Simulation summary

formula & symmetry & theory & incompressibility [GPa] \\
\hline
TiAl2MgO6 & R3 & r²SCAN+U & 221 \\
CrTa48Si15 & P1 & DFT (r2SCAN) & 218 \\
Th2CaN3F & R-3m & r²SCAN+rVV10 & 136 \\
Ca2Cs3Br2Cl5 & I4/mmm & r²SCAN+rVV10 & 23 \\